DFT results

| crystal | system | method | remark | E_form (E_F at midgap) [eV] | ground-state defect charge for E_F − E_V = E_g/2 [e] |
|---|---|---|---|---|---|
| cubic lanthana | H_{O} center, with the pure elements as reservoirs | rev-vdW-DF2 with HSE06 band edges | not checked against measurements | 3.85 | 1 |
| zinc-blende cadmium telluride | Mg_{Cd} center, with the pure elements as reservoirs | r2SCAN+rVV10 with HSE06 band edges | not checked against measurements | -1.00 | 0.00 |